Computed values

| compound | symmetry | system | theory | remark | result |
|---|---|---|---|---|---|
| amorphous Ga-Zn oxide (Ga:Zn = 5:1) | - | O atom (bonded to 2 Ga and 1 Zn; 3.49 Å from the defect) at an O vacancy (charge 0; the missing O was bonded to 2 Ga and 1 Zn; nearest metals Ga at 1.2 Å, Ga at 1.6 Å, Zn at 2.5 Å, Ga at 3.1 Å and Ga at 3.3 Å) | HSE06 on r2SCAN geometries | such values missed their lab check; a learned potential made the glass | ¹⁷O C_Q 5.81 MHz |
| bixbyite diindium trioxide | Ia-3 | Na(In), charge -2, S6 symmetry, local vibrational mode: the only one, 2-fold degenerate, in a phonon gap | HSE06 at r2SCAN's lattice | its lab check passed, but had no case like this; may lie within the host's longitudinal optical band | vibrational frequency in the harmonic approximation 263 cm⁻¹ |